## La2Pd6Al (#164), (10-10)-oriented surface, 19.8 Å thick
HSE06 results
remark: doubtful: it includes the strain energy of another functional's geometry
surface energy: 1.28 J/m²

## V2O3 (#12), (100)-oriented surface, 9.9 Å thick
r2SCAN results
remark: doubtful: the cells may be in different spin or electronic states, so their differences needn't come from the stated change
surface energy: 1.17 J/m²